Calculated properties

ScTiNi [P-62m], Hf substituting for Ti, 1 in 9
functional: r2SCAN+rVV10
average DOS within approximately ±0.4 eV of the Fermi level: 0.755 states/eV per atom

monoclinic La3Pt4ZnCd3 [#8]
functional: DFT (r2SCAN)
average volume per atom: 22.5 Å3/atom

tetragonal Hf2Fe2IrRhAl2 [#115]
functional: PET-OMat-S (machine-learned potential)
average volume per atom: 14.6 Å3/atom

MgZr2Ti [P4/mmm], (110) surface, 8.5 Å film
functional: DFT (PBEsol)
average DOS within approximately ±0.2 eV of the Fermi level: 1.277 states/eV per atom

monoclinic ZrVSi2O7 [#5]
functional: PBEsol+DMFT
long-time d-shell moment in the paramagnet (maximum over sites): 2.929 Bohr magnetons
max. d-shell μ_inst: 3.004 Bohr magnetons

HfZrBiSb [P-3m1], (11-20) surface, 8.2 Å film
functional: DFT (r2SCAN)
average nearest-neighbor distance: 2.873 angstrom
film thickness measured between the outermost atomic centers: 7.151 angstrom
smallest interatomic separation: 2.789 angstrom

tetragonal Ti2NbSi2 [#127]
functional: optB88-vdW
average volume per atom: 15.5 Å3/atom

(101)-oriented tetragonal Ca2Pd3 surface [#127], film 10.7 angstroms in thickness
functional: r2SCAN+SOC
average DOS within approximately ±0.2 eV of the Fermi level: 0.358 states/eV per atom

La2Pd6Al, (10-10)-oriented film, thickness ≈ 10 Å, indices referred to the ordered cell, Ce substituted for the outermost La
functional: DFT (PBEsol)
spin polarization ratio near the Fermi energy: 66.89 %
largest local spin magnetic moment μ_spin: 0.805 Bohr magnetons

rhombohedral Pt2Cu4Al9 [#146], Pb_Pt (site 2 of 2), on 1 of 4 sublattice sites
functional: r2SCAN+SOC
average DOS within approximately ±0.4 eV of the Fermi level: 0.258 states/eV per atom

orthorhombic HfZr5GaBi2 [#38]
functional: DFT (LDA)
average DOS within approximately ±0.4 eV of the Fermi level: 0.501 states/eV per atom

monoclinic Sr4Au5Ge3 [#8]
functional: DFT (r2SCAN)
a-axis length: 11.13 angstrom
unit-cell edge length b: 4.651 angstrom
lattice constant c: 11.10 angstrom

Rb2AgCl7 [C2/m], neutral Cl vacancy (next to 2 Cl), 40-atom cell, from the pure elements
functional: hybrid DFT (HSE06)
remark: doubtful: it includes the strain energy of another functional's geometry
E_f: 1.33 eV

Mg2IrSi2 [P4/mbm], (100) surface, 12.4 Å film
functional: hybrid DFT (HSE06)
work function: 4.14 eV

Sr3Co2O4Cl2, (101)-oriented film, ca. 8 Å thick
functional: GAM
net magnetization: 0.45 μ_B/atom

Ca2ScPd3As4 [P-4m2], neutral Pd vacancy (8-fold site), 40-atom cell, from the pure elements
functional: TM
remark: doubtful: it includes the strain energy of another functional's geometry
E_f: 1.50 eV

rhombohedral MgCoO3 [#148]
functional: AK13
largest local spin magnetic moment μ_spin: 0.730 Bohr magnetons

tetragonal Fe2Pt3Ni3 [#98]
functional: PBEsol+DMFT
long-time d-shell moment in the paramagnet (maximum over sites): 2.710 Bohr magnetons
max. d-shell μ_inst: 2.896 Bohr magnetons

SrMg2In9 [P4/mmm], neutral C interstitial, 24-atom cell
functional: DFT (r2SCAN)
maximum host-atom displacement Δr_max: 0.104 angstrom

monoclinic HfSn2PtSe8 [#8]
functional: r2SCAN+D3(BJ)
E_f: -0.69 eV per atom

VCdI4 [C2/m], sheet, 2 layers
functional: r2SCAN+D3(BJ)
electron affinity (EA): 4.02 eV

cubic Mn3Ge [#223]
functional: hybrid DFT (HSE06)
net magnetization: 3.08 μ_B/atom
observed: Mn3Ge (D0_22, I4/mmm): saturation moment per atom = 0.23 μB (298 K, composition Mn3.4Ge)

rhombohedral Ru3PtGa4 [#166]
functional: DFT (r2SCAN)
a-axis length: 4.256 angstrom
lattice constant c: 20.93 angstrom
crystal density: 11.80 g/cm³
average nearest-neighbor distance: 2.571 angstrom
smallest interatomic separation: 2.547 angstrom

monoclinic CdGa4P4S [#8], Ge_Ga (site 2 of 4), on 1 of 12 sublattice sites
functional: WC
remark: doubtful: it includes the strain energy of another functional's geometry
ΔE_sub: 1.38 eV